Simulation summary

With rev-vdW-DF2, we obtain for the step in which adsorbed CH₃CO and adsorbed O react to give adsorbed CH₂CO and adsorbed OH on Ru(101̄5) (remark: this method missed its lab check) an activation barrier from reactants adsorbed at infinite separation of 1.11 eV.